First-principles data

4H-silicon carbide, vacancy on Si's site, 4H, hex. Si site, net charge +2, excl. free-carrier scattering, orientation avg. by HSE06 (partly with r2SCAN force constants) + T-matrix and Boltzmann transport (remark: the same calculation in r2SCAN missed its lab check on dopants that give free carriers; the defect's scattering is probably a little low; the change in the bonds probably reaches beyond the atoms calculated; from a small supercell, whose images affect the defect strongly; a lower structure may have been missed; this charge state may not be the stable one) → lattice thermal conductivity at 300 K (1e17 defects/cm³) 469 W/(m K), lattice thermal conductivity at 300 K (1e18 defects/cm³) 446 W/(m K), lattice thermal conductivity at 300 K (1e19 defects/cm³) 321 W/(m K), lattice thermal conductivity at 300 K (1e20 defects/cm³) 135 W/(m K)
alpha-Ga2O3 [R-3c], Hf on Ga's site, charge +1, no free-carrier scattering, 1e20 defects/cm³, averaged over directions by HSE06 (partly with r2SCAN force constants) + T-matrix and Boltzmann transport (remark: the same calculation in r2SCAN missed its lab check on dopants that give free carriers; the defect's scattering is probably a little low) → lattice thermal conductivity at 300 K (with only the defect's force-constant change) 14.1 W/(m K)
zinc-blende InP [F-43m], I on P's site, charge +2, no free-carrier scattering, 1e20 defects/cm³ by r2SCAN + T-matrix and Boltzmann transport (remark: this method missed its lab check on dopants that give free carriers; the defect's scattering is probably a little low) → lattice thermal conductivity at 300 K (free paths limited by boundaries to 20 nm) 3.43 W/(m K), lattice thermal conductivity at 300 K (free paths limited by boundaries to 100 nm) 6.39 W/(m K), lattice thermal conductivity at 300 K (free paths limited by boundaries to 1000 nm) 10.5 W/(m K)
aluminum arsenide, magnesium incorporated on the aluminum sublattice, q = -1, without phonon-carrier scattering by r2SCAN + T-matrix and Boltzmann transport (remark: this method missed its lab check on dopants that give free carriers; the defect's scattering is probably a little low) → lattice thermal conductivity at 300 K (1e17 defects/cm³) 100 W/(m K), lattice thermal conductivity at 300 K (1e18 defects/cm³) 99.2 W/(m K), lattice thermal conductivity at 300 K (1e19 defects/cm³) 89.2 W/(m K), lattice thermal conductivity at 300 K (1e20 defects/cm³) 55.0 W/(m K), lattice thermal conductivity at 300 K (1e21 defects/cm³) 23.3 W/(m K)
indium gallium zinc oxide [R3m], magnesium incorporated on the indium sublattice, ordered approximant, 1e20 defects/cc, each with charge -1, excl. free-carrier scattering, directional avg. by PBEsol (partly with r2SCAN force constants) + T-matrix and Boltzmann transport (remark: the same calculation in r2SCAN missed its lab check on dopants that give free carriers; the real, disordered material conducts heat much less well) → lattice thermal conductivity at 300 K (with only the defect's mass change) 21.6 W/(m K)
gallium nitride, molybdenum incorporated on the gallium sublattice, +3 charge state, excluding phonon scattering by free carriers, isotropic average by PBEsol (partly with r2SCAN force constants) + T-matrix and Boltzmann transport (remark: the same calculation in r2SCAN missed its lab check on dopants that give free carriers; the defect's scattering is probably a little low; from a small supercell, whose images affect the defect strongly) → lattice thermal conductivity at 300 K (1e17 defects/cm³) 224 W/(m K), lattice thermal conductivity at 300 K (1e18 defects/cm³) 219 W/(m K), lattice thermal conductivity at 300 K (1e19 defects/cm³) 190 W/(m K), lattice thermal conductivity at 300 K (1e20 defects/cm³) 116 W/(m K), lattice thermal conductivity at 300 K (1e21 defects/cm³) 49.2 W/(m K)
diamond (carbon), substitutional palladium, defect charge +1, spin moment 1 μB, 1×10²⁰ defects per cm³, phonon-electron scattering not included by r2SCAN + T-matrix and Boltzmann transport (remark: this method missed its lab check on dopants that give free carriers; leaves out scattering by the defect's spin or reorientation; rough, as its spin state depends on the k-points) → lattice thermal conductivity at 300 K (free paths limited by boundaries to 20 nm) 61.0 W/(m K), lattice thermal conductivity at 300 K (free paths limited by boundaries to 100 nm) 157 W/(m K), lattice thermal conductivity at 300 K (free paths limited by boundaries to 1000 nm) 272 W/(m K)
aluminum nitride, hydrogen interstitial, defect charge +1, concentration 1e20 cm⁻³, carrier-phonon scattering not included by r2SCAN + T-matrix and Boltzmann transport (remark: this method missed its lab check on dopants that give free carriers; the defect's scattering is probably a little low; rough, as an atom is too loosely held to be harmonic) → lattice thermal conductivity at 300 K (perpendicular to c) 144 W/(m K), lattice thermal conductivity at 300 K (along c) 120 W/(m K)